First-principles data

[HSE06 on r2SCAN geometries] amorphous GaZnO_x (Ga/Zn = 1/2), O atom (bonded to 1 Ga and 3 Zn; 2.61 Å from the defect) at an O vacancy holding one H (charge -1; as H on metal; the missing O was bonded to 2 Ga and 1 Zn; nearest metals Zn at 1.6 Å, Ga at 1.8 Å, Zn at 3.0 Å, Ga at 3.2 Å and Zn at 3.3 Å) (remark: such values missed their lab check; a learned potential made the glass; metals trap two of the electrons, and in HSE06 such forms are almost never as stable as charge +1): ¹⁷O C_Q = 1.43 MHz
[RPBE//rev-vdW-DF2] SiHI2 on Si-terminated tetragonal MoSi2(112) at an initial Si adatom coverage of 16.9 × 10¹⁴ cm⁻², A = 1.24 nm² (remark: the same calculation in rev-vdW-DF2 missed its lab check on clean surfaces; the surface itself rearranges; the layer rearranges into a lower form than its reference; an adsorbed state may be short-lived; the layer has a lower arrangement that the search missed): adsorption energy relative to that on the clean surface (positive = destabilized) = 0.22 eV
[r2SCAN+rVV10] Nd-doped tetragonal (P42/nmc) HfO2 with Nd on 6.25% of cation sites and compensating vacancies on 1.56% of O sites, cell and ions relaxed to zero stress, single Hf30Nd2O63 SQS cell (remark: not checked against measurements; the tetragonal cell is distorted, and is tetragonal only on average): isotropic aggregate bulk modulus, (K_V + K_R)/2 = 210 GPa, shear modulus (Voigt–Reuss–Hill average) = 70 GPa
[PBEsol + Boltzmann transport with a constant relaxation time] rhombohedral Ir2La3 in R-3, DFT-r2SCAN optimised crystal structure (remark: the same calculation in r2SCAN missed its lab check on Hall coefficients for a constant mean free path; the structure isn't fully relaxed): 295 K ordinary Hall coeff. (low field, B along a, − for electrons, + for holes) = -0.039 ×10⁻¹⁰ m³/C, low-field ordinary R_H (295 K, H ∥ c) = -12.1 ×10⁻¹⁰ m³/C, orientation-averaged normal Hall coefficient at 295 K (low field, negative for n-type conduction) = -4.07 ×10⁻¹⁰ m³/C
[rev-vdW-DF2//r2SCAN+rVV10] Ti(OiPr)4 adsorbed on amorphous Al2O3 with 7.2 OH per nm², non-dissociative adsorption, θ = 0.45 nm⁻² (remark: not checked against measurements; one small patch, and a learned potential made the glass; the surface is metastable, as it has a lower form; a bond of the surface opens): adsorption energy, defined as E(adsorbate/surface) − E(surface) − E(free adsorbate) = -1.72 eV
[CCSD(T)//ωB97X-D3(BJ)] gaseous In(SiH3)3, name: tris(silyl)indium (remark: not checked against measurements): vertical ionization energy = 8.83 eV, adiabatic IP = 8.02 eV, E(neutral) − E(anion) with both at the neutral equilibrium geometry = 1.20 eV, EA_ad = 1.48 eV, vertical detachment energy of the anion = 2.04 eV
[HSE06 ΔSCF on r2SCAN+rVV10 geometries] dried amorphous SiO2 surface with strained, exposed Si and a free OH density of 1.4 nm⁻², surface Si atom (bonded to 3 O, and to C of the adsorbate; 1.4 Å below the adsorbate-free surface's top heavy atom) beside reacted GaEt3 (split into C4H10Ga (on O) and C2H5 (on Si)), surface concentration Γ = 0.69 nm⁻² (remark: its lab check passed, but had no case like this; one small patch, and a learned potential made the glass; the surface is metastable, as it has a lower form; other products may be lower): Si 2p3/2 BE (vs. E_vac of the adsorbate-free surface, one-point calibration to experiment) = 108.22 eV, Si 2p3/2 CLS relative to the substrate component = -0.63 eV
[r2SCAN+SOC] orthorhombic GeNi2P in Pbcm, r²SCAN geometry, cell setting with c < b < a: a-axis ρ₀λ figure of merit in the constant-mean-free-path approximation = 12.7 ×10⁻¹⁶ Ω m², resistivity–mean free path product for transport along b, constant-λ approximation = 9.43 ×10⁻¹⁶ Ω m², product of bulk resistivity and electron mean free path for current along c, with constant mean free path = 9.75 ×10⁻¹⁶ Ω m², product of bulk resistivity and electron mean free path ρ_0λ (constant λ, conductivity averaged over directions) = 10.4 ×10⁻¹⁶ Ω m²